Formula, Symmetry, System, Method, Work function φ [eV]
Mo3IrPt2, P2/m, "(100) facet, d_slab = 9.7 Å", r2SCAN, 5.1
HfVS2TeSe, -, sheet, PBEsol, 5.2
AuIn, -, "(001) slab, thickness: approx. 13 Å", MVS, 4.4
Mg3RuRh2Sn3, P-62m, "(10-10) surface, 19.5 Å film", HISS, 4.3